Calculated properties

According to HSE06 hybrid DFT, O on N's site with added H near the interface of Si3N4 on the polar faces of GaN (at a depth of 6.0 Å in GaN, measured from interface 2 between its N face (000-1) and Si3N4) (remark: one site in one model; shallow levels aren't counted) has a stable charge state at the VBM of GaN of 2 e and a stable charge q at the GaN conduction-band edge Fermi level position of 0.00 e.